First-principles data

When Sr2AlSbO6 (space group Fm-3m) is calculated with DFT (r2SCAN), the bulk modulus is 177 GPa.
When monoclinic K3Ag2 (space group C2/c) is calculated with r2SCAN+rVV10, the formation energy is 0.11 eV/atom.
When α-Ga2O3 (space group R-3c) is calculated with DFT (r2SCAN), the lattice thermal conductivity in its best direction at 300 K by the Boltzmann equation in r2SCAN is 16.97 W/(m K).
We ran DFT (r2SCAN) on Tl2In (space group Cmmm) and found that its computed band gap is 0.00 eV.
We ran DFT (r2SCAN) on rhombohedral Zn3In2Te6 (space group R3) and found that its volume is 32.3 Å³/atom.
We ran r2SCAN+rVV10 on AgNb2Se4 (space group Pmc21) and found that its largest atomic moment is 0.34 μB, its magnetisation is 0.00 T and its lead of parallel spins over the best other order is -26 meV per magnetic atom.
We ran r2SCAN, with independent particles on cubic Pd7Ag (space group Fm-3m) and found that its film's extinction coefficient k at 248 nm is 2.06 and its film's refractive index n at 248 nm is 1.23.
When trigonal CaCdSeS (space group P3m1) is calculated with r2SCAN+rVV10, the lattice thermal conductivity along a at 300 K by the Boltzmann equation in r2SCAN is 3.96 W/(m K), the lattice thermal conductivity along b at 300 K by the Boltzmann equation in r2SCAN is 3.96 W/(m K), the lattice thermal conductivity along c at 300 K by the Boltzmann equation in r2SCAN is 2.71 W/(m K), the free path beyond which half of the heat is carried at 300 K by the Boltzmann equation in r2SCAN is 17.1 nm, the mean lattice thermal conductivity with one isotope of each element at 300 K by the Boltzmann equation in r2SCAN is 3.58 W/(m K) and the share of the heat-carrying phonons' scattering that is by four-phonon collisions at 300 K by the Boltzmann equation in r2SCAN is 15.1 %.
We ran DFT (r2SCAN) on monoclinic ordered Ta0.5Nb2.5C2 (space group C2/m) and found that its bulk modulus is 251 GPa.
When orthorhombic CuCdAlTe3 (space group C222_1) is calculated with DD-r2SCANH with spin-orbit coupling, the excess of the least direct gap over the band gap by DD-r2SCANH is 0.00 eV.
When CaLa4Mo2O12 (space group C2/m) is calculated with r2SCAN+U, the density is 5.65 g/cm³.
We ran r2SCAN+U on the (211) surface of inverse spinel NiFe2O4 (space group Imma) (remark: may be polar) and found that its surface energy is 1.64 J/m2.
When B1 potassium hydride is calculated with DFT (r2SCAN), the net magnetic moment is 0.00 μB/atom.
When the tetragonal CeAg2Si2 (001) surface (space group I4/mmm) is calculated with DFT (r2SCAN), the surface energy is 1.31 J/m2.
When tetragonal AgGa3As2Se2 (space group P-4m2) is calculated with DD-RSH-CAM with spin-orbit coupling, the computed excess of the least direct gap over the band gap by DD-RSH-CAM is 0.00 eV.
We ran DFT (r2SCAN) on hexagonal ZrPtGa (space group P-62c) and found that its density is 11.23 g/cm³, its energy above competing phases is -87 meV/atom, its cohesive energy is 5.81 eV/atom and its states at Fermi level is 0.37 per eV per atom.